Computed values

| compound | system | method | remark | result |
|---|---|---|---|---|
| amorphous SiO2 with 4.1 OH per nm² | 2,2,6,6-tetramethyl-3,5-heptanedione (enol) adsorbed, 1.45 nm² cell | transition-state theory on HSE06-D3(BJ)//r2SCAN+rVV10 | not checked against measurements; one patch of a glass that a learned potential made; the slab has a lower form | Arrhenius activation energy Ea,des for desorption of the intact molecule, T = 250 °C 1.22 eV; base-10 logarithm of the rate constant for desorption of the intact molecule in s⁻¹ at 150 °C 3.9; base-10 logarithm of the rate constant for desorption of the intact molecule in s⁻¹ at 250 °C 6.7; base-10 logarithm of the rate constant for desorption of the intact molecule in s⁻¹ at 350 °C 8.6; base-10 logarithm of the rate constant for desorption of the intact molecule in s⁻¹ at 450 °C 9.9 |
| bare (110) face of tungsten | HfCl4 adsorbed on a full inhibitor layer of HCOOH (bound by HCOOH → CHO2* + ½ H2; 7.4 per nm²), less one molecule per cell,, 1.48 nm² of surface per supercell | transition-state theory on r2SCAN+rVV10 | not checked against measurements; with estimated vibrations | Arrhenius activation energy Ea,des for desorption of the intact molecule, T = 250 °C 1.90 eV; log10 of the pre-exponential for desorption of the adsorbed molecule without reaction, in s⁻¹, at 250 °C 18.3; base-10 logarithm of the rate constant for desorption of the intact molecule in s⁻¹ at 150 °C -4.3; base-10 logarithm of the rate constant for desorption of the intact molecule in s⁻¹ at 250 °C 0.0; base-10 logarithm of the rate constant for desorption of the intact molecule in s⁻¹ at 350 °C 2.9 |
| amorphous Si3N4 with 4.3 NH2 and 4.3 NH per nm² | tricarbonyl(2,3-dimethylbutadiene)ruthenium adsorbed, 1.16 nm² cell | transition-state theory on HSE06-D3(BJ)//r2SCAN+rVV10 | not checked against measurements; one patch of a glass that a learned potential made; the slab has a lower form | Arrhenius activation energy Ea,des for desorption of the intact molecule, T = 250 °C 0.78 eV; base-10 logarithm of the rate constant for desorption of the intact molecule in s⁻¹ at 150 °C 8.6; base-10 logarithm of the rate constant for desorption of the intact molecule in s⁻¹ at 250 °C 10.4; base-10 logarithm of the rate constant for desorption of the intact molecule in s⁻¹ at 350 °C 11.6; base-10 logarithm of the rate constant for desorption of the intact molecule in s⁻¹ at 450 °C 12.5 |